| Formula | Space group | System | expt. | Method | Theoretical largest energy gap near the Fermi level [eV] | Theoretical gap between the highest occupied and lowest unoccupied levels [eV] |
|---|---|---|---|---|---|---|
| In5GaN6 | R3 | - | - | rSCAN | 0.302 | 0.302 |
| Au₄S₃Tl₂ | Pmmn, No. 59 | substitutional Ni on the Au site (site 2 of 2), 1 of 16 replaced | undoped Au4S3Tl2 (phase not stated): band gap 1.63 eV (direct) | GW (G0W0@r2SCAN) | 0.761 | 0.761 |
| MgN₂Zr | Pnma, No. 62 | substitutional Cu on the Mg site, 1 of 8 replaced | - | r2SCAN+rVV10 | 0.835 | 0.768 |
| BiMg₃O₁₅Ti₅ | P1, No. 1 | intermediate pair | - | HSE06 | 2.300 | 2.300 |